r2SCAN+rVV10 predicts that the reaction B-O + H2 → B-H + H-O of one molecule with one B-O bond in borosilicate glass with an atomic ratio B:Si = 4:15 (modeled as Si30B8O72) (at a representative 1.37 Å B–O bond, attacked B coordinated by 3 O, leaving O by 1 B and 1 Si, B–O–Si angle 118°) (remark: the glass is a bond-switching model; the attacked bond doesn't fully break) has a change in zero-point energy from the isolated gas molecule and empty glass to the transition state of 0.16 eV and a zero-point contribution to the energy of reaction (referenced to the isolated molecule and pristine glass) of 0.29 eV.
DD-PBE0 on HSE06 geometries predicts that the Ga_Si–Va_C complex in 4H-SiC (4H polytype, charge 0, spin 1/2, on the hexagonal site of Si and the quasi-cubic site of C, about Cs symmetry, nucleus: Si with 3 C at 1.87 to 1.89 Å, with the most spin) has a net unpaired spin inside the atomic Voronoi polyhedron of 0.369 electrons.
r2SCAN+rVV10 gives restructured low-cristobalite SiO2(101) carrying NH2, after uptake of 4.9 HCl nm⁻² (1.63 nm² surface cell) (remark: the surface is metastable, as it has a lower form) a ⟨q_Bader⟩ before modification, surface Si sites taking up 1 added Cl of 3.33 e, a mean atoms-in-molecules (AIM) Bader charge after the modification for surface Si having 1 added Cl in its coordination shell of 3.30 e, an initial mean bond distance to back-bonded O neighbours, intact bonds, for surface Si that takes up 1 added Cl of 1.623 angstrom and an average backbond length to O after the modification for surface Si bound to 1 of the added Cl (intact backbonds only) of 1.610 angstrom.
rev-vdW-DF2 predicts that the reaction HCOOH* → HCO* + OH* on Ru(10-15) precovered with 1.2 dmbd per nm² (1.69 nm² cell, dmbd: 2,3-dimethylbutadiene) (remark: this method missed its lab check on clean surfaces' barriers; the clean surface's cell may differ in width) has a change in transition-state energy from the clean surface, with both energies relative to the gas of -0.04 eV.
r2SCAN ΔSCF on r2SCAN+rVV10 geometries predicts that a Si atom (bonded to 4 Cl, and to O of the surface) of intact adsorbed SiCl4 on surface-hydroxylated m-HfO2(001) (7.6 OH_br/nm²) (0.95 nm⁻² coverage) (remark: its lab check passed, but had no case like this) has an E_B(Si 2p3/2) (adsorbate-free surface E_vac = 0, calibrated to one experimental line) of 108.61 eV.
rev-vdW-DF2 gives Ti5Si3(0001) (Si/Ti-terminated) with adsorbed Ti(N(CH3)2)2Cl2 (remark: this method missed its lab check) an E_ads (negative if bound) of -3.40 eV and a formation energy referenced to solid Ti and gas-phase CH4, NH3, HCl and H2 of -3.36 eV.
PBEsol on HSE06 geometries predicts that S on O's site next to Zn on Ga's site in β-Ga2O3 in C2/m (charge 0, spin 1/2, on the Ga site with 4 O at a mean 1.84 Å and the O site with 3 Ga at a mean 1.91 Å, about Cs symmetry, nucleus: Ga with 4 O at 1.83 to 1.88 Å, 3.21 Å from the atom with the most spin, mean of 2 alike) (remark: this charge is never the stable one) has a C_Q(⁶⁹Ga) of 16.9 MHz and a net unpaired spin inside the atomic Voronoi polyhedron of 0.001 electrons.
HSE06-D3(BJ) gives the band of the symmetric Si-C stretch of CH3 bonded to Si (mixed with the Si-C stretch of CH3 bonded to Mg and Si; one mode per cell) at the reacting site after the step SiMe3(NMe2) → SiMe3* + NMe2* on bare MgO(100) (1.4 nm² cell) (remark: such values missed their lab check in r2SCAN+rVV10; the product may have lower forms) a harmonic vibrational frequency of 643 cm^-1.